Simulation summary

gaseous CrBr (name: chromium monobromide) was studied in PBE0-D3(BJ)//ωB97X-D3(BJ) (remark: not checked against measurements; a ground state's spin is unsure), where its adiabatic electron affinity equals 1.24 eV and its vertical detachment energy (VDE) of the anion equals 1.42 eV. gaseous tBuI (name: tert-butyl iodide) was studied in CCSD(T)//ωB97X-D3(BJ) (remark: not checked against measurements), where its AEA to a weakly bound anionic complex of fragments equals 0.84 eV and its VDE of the anionic complex of weakly interacting fragments equals 3.15 eV.